[r2SCAN+SOC] SnInZnMg [No. 156]: N(E) within ~0.2 eV of EF = 0.375 states/eV per atom, ⟨vF⟩ = 8.969 10⁵ m/s
[GGA-PBEsol] Li2CuSb [F-43m], on the lattice of Li2PtSb: average nearest-neighbor distance ⟨dNN⟩ = 2.718 Å, mean Cu-site bond distance (CN = 8) = 2.718 Å
[r2SCAN+rVV10] MnRb2Cl4 [No. 139]: total magnetic moment per atom = 0.0 μB per atom
[HISS+SOC] Ga2Zn3 [No. 164]: min. optical phonon freq. at Γ (imag. as negative) = 62.83 cm⁻¹